DFT results

At the HSE06+BSE level, MgSi2O5 [No. 63] (using the MgTi2O5 cell parameters) shows a refractive index at 589 nm with excitons of 1.953.

According to HSE06+BSE, Li2BaSnO4 [No. 121] has a refractive index at 589 nm with excitons of 2.020.

At the G0W0+BSE level, periclase (magnesium oxide) shows a refractive index at 589 nm with excitons of 1.750. When it is measured, the refractive index is 1.74 (periclase, visible light).

At the HSE06+BSE level, SrAlInSnO6 [No. 146] (-1% isotropic strain within the (11-20) plane) shows a refractive index at 589 nm with excitons of 1.947.